Computed values

Crystal  Symmetry  Case  Method  Result
Li5PS  P4/mmm  +1.6% uniaxial strain parallel to [001]  vdW-DF-cx  energy relative to the unstrained cell 0.584 meV/atom; uniaxial stress, positive in tension 0.930 GPa
Cd3PBrI2  Pm  +0.75% uniaxial strain parallel to [010]  GGA-PBEsol  energy relative to the unstrained cell 0.204 meV/atom; uniaxial stress, positive in tension 0.257 GPa
TeO2  Fdd2  +2% uniaxial strain along [010]  r²SCAN  energy relative to the unstrained cell 2.156 meV/atom; uniaxial stress, positive in tension 2.287 GPa
gamma′-trinickel aluminide  Pm-3m  ε_biax = -0.8% in the (001) plane  EAM (force field)  energy relative to the unstrained cell 0.772 meV/atom; mean in-plane stress, positive in tension -1.395 GPa
In2GaAl2N5  R3m  +1% uniaxial strain along [1-100]  r²SCAN  energy relative to the unstrained cell 0.893 meV/atom; uniaxial stress, positive in tension 2.280 GPa
MgCd3S4  P-43m  ε_biax = -0.8% in the (001) plane  PET-OMat-S (machine-learned potential)  energy relative to the unstrained cell 0.541 meV/atom; mean in-plane stress, positive in tension -0.424 GPa
Mg2Zn2S3Se  Pm  -1.6% uniaxial strain parallel to [010]  r2SCAN-L  energy relative to the unstrained cell 1.560 meV/atom; uniaxial stress, positive in tension -1.107 GPa
KNa2Au3P2  R-3m  +3% shear strain between [1-100] and [0001]  GGA-PBEsol  energy relative to the unstrained cell 1.058 meV/atom; shear stress 0.499 GPa
3R-LaCuO2  -  biaxially strained by +2.4% in the (0001) plane, cell otherwise fixed  PBEsol+U  energy relative to the unstrained cell 13.56 meV/atom; mean in-plane stress, positive in tension 5.113 GPa
CuAgB2S4  I-4  +1.2% biaxial strain in the (100) plane  r2SCAN+D4  energy relative to the unstrained cell 1.990 meV/atom; mean in-plane stress, positive in tension 1.763 GPa
B3PAsSb  P3m1  +0.8% uniaxial strain parallel to [0001]  GGA-PBEsol  energy relative to the unstrained cell 0.891 meV/atom; uniaxial stress, positive in tension 2.499 GPa
Ga2Al3N5  I4/mmm  +1.2% shear strain between [110] and [001]  PET-MAD-S 1.6 (machine-learned potential)  energy relative to the unstrained cell 1.062 meV/atom; shear stress 3.221 GPa
CdZn4S3Te2  R3m  ε_biax = -1.5% in the (11-20) plane  PET-OMAD-S (machine-learned potential)  energy relative to the unstrained cell 3.392 meV/atom; mean in-plane stress, positive in tension -1.530 GPa
B11 TiCu  -  under +3% shear between [100] and [001]  EAM (force field)  energy relative to the unstrained cell 3.030 meV/atom; shear stress 2.201 GPa
HfAuAl  F-43m  biaxially strained by +1% in the (001) plane, cell otherwise fixed  LDA  energy relative to the unstrained cell 3.824 meV/atom; mean in-plane stress, positive in tension 3.082 GPa
B1 lead selenide  -  ε_biax = +0.5% in the (110) plane  rVV10  energy relative to the unstrained cell 0.429 meV/atom; mean in-plane stress, positive in tension 0.449 GPa
Cd3HgS2Te2  P3m1  +2% uniaxial strain parallel to [0001]  r2SCAN+rVV10+SOC  energy relative to the unstrained cell 2.176 meV/atom; uniaxial stress, positive in tension 1.198 GPa
GaAl2PAs2  I-4m2  +1% uniaxial strain parallel to [001]  r²SCAN  energy relative to the unstrained cell 0.582 meV/atom; uniaxial stress, positive in tension 0.872 GPa
CsRb2InBr3Cl  Pm  ε_biax = +1.6% in the (001) plane  r²SCAN  energy relative to the unstrained cell 0.903 meV/atom; mean in-plane stress, positive in tension 0.219 GPa
2H-WS2  P63/mmc  +2% uniaxial strain along [1-100], other dimensions held  rev-vdW-DF2  energy relative to the unstrained cell 4.779 meV/atom; uniaxial stress, positive in tension 4.539 GPa
PbCdSn2Te4  P2/m  -0.8% uniaxial strain parallel to [001]  r²SCAN  energy relative to the unstrained cell 0.310 meV/atom; uniaxial stress, positive in tension -0.388 GPa
InAl3P3As  Pmm2  ε_biax = -0.75% in the (001) plane  TM  energy relative to the unstrained cell 0.995 meV/atom; mean in-plane stress, positive in tension -0.878 GPa
zinc-blende boron arsenide  -  under +1.12% shear between [110] and [001]  GFN1-xTB (tight binding)  energy relative to the unstrained cell 0.792 meV/atom; shear stress 1.724 GPa
Cu2SiO4  I-42d  biaxially strained by +1.6% in the (001) plane, cell otherwise fixed  PET-OMat-S (machine-learned potential)  energy relative to the unstrained cell 5.765 meV/atom; mean in-plane stress, positive in tension 4.850 GPa